DFT results

gaseous cyclo[C(CH3)CH2CH2CHCHCH], 10 Pa in 100 Pa of N2 by unimolecular rate theory on CCSD(T)//PBE0-D3(BJ) (remark: the same calculation in ωB97M-V missed its lab check on main-group rates; faster routes may be missing) -> common logarithm of the upper bound to the total one-step unimolecular thermal decomposition rate in s⁻¹ at 100 °C -27.7, common logarithm of the upper bound to the total one-step unimolecular thermal decomposition rate in s⁻¹ at 200 °C -18.3, common logarithm of the upper bound to the total one-step unimolecular thermal decomposition rate in s⁻¹ at 300 °C -12.1, common logarithm of the upper bound to the total one-step unimolecular thermal decomposition rate in s⁻¹ at 400 °C -7.8, minimum possible temperature for the overall single-step unimolecular decomposition rate to reach 0.01 s⁻¹ 600 °C
gaseous AlBr, 10 Pa in 100 Pa of N2 by unimolecular rate theory on CCSD(T)//PBE0-D3(BJ) (remark: the same calculation in ωB97M-V missed its lab check on main-group rates) -> common logarithm of the upper bound to the total one-step unimolecular thermal decomposition rate in s⁻¹ at 100 °C -53.1, common logarithm of the upper bound to the total one-step unimolecular thermal decomposition rate in s⁻¹ at 200 °C -40.4, common logarithm of the upper bound to the total one-step unimolecular thermal decomposition rate in s⁻¹ at 300 °C -32.2, common logarithm of the upper bound to the total one-step unimolecular thermal decomposition rate in s⁻¹ at 400 °C -26.4
gaseous cyclo[CH2CH2CH2CH2CH2], 10 Pa in 100 Pa of N2 by unimolecular rate theory on CCSD(T)//PBE0-D3(BJ) (remark: the same calculation in ωB97M-V missed its lab check on main-group rates; faster routes may be missing) -> common logarithm of the upper bound to the total one-step unimolecular thermal decomposition rate in s⁻¹ at 100 °C -38.5, common logarithm of the upper bound to the total one-step unimolecular thermal decomposition rate in s⁻¹ at 200 °C -26.6, common logarithm of the upper bound to the total one-step unimolecular thermal decomposition rate in s⁻¹ at 300 °C -18.7, common logarithm of the upper bound to the total one-step unimolecular thermal decomposition rate in s⁻¹ at 400 °C -13.2, minimum possible temperature for the overall single-step unimolecular decomposition rate to reach 0.01 s⁻¹ 765 °C
gaseous CH3CH2NHCH3, 10 Pa in 100 Pa of N2 by unimolecular rate theory on ωB97M(2)//PBE0-D3(BJ) (remark: the same calculation in ωB97M-V missed its lab check on main-group rates) -> common logarithm of the upper bound to the total one-step unimolecular thermal decomposition rate in s⁻¹ at 100 °C -26.0, common logarithm of the upper bound to the total one-step unimolecular thermal decomposition rate in s⁻¹ at 200 °C -17.7, common logarithm of the upper bound to the total one-step unimolecular thermal decomposition rate in s⁻¹ at 300 °C -12.0, common logarithm of the upper bound to the total one-step unimolecular thermal decomposition rate in s⁻¹ at 400 °C -7.6, minimum possible temperature for the overall single-step unimolecular decomposition rate to reach 0.01 s⁻¹ 580 °C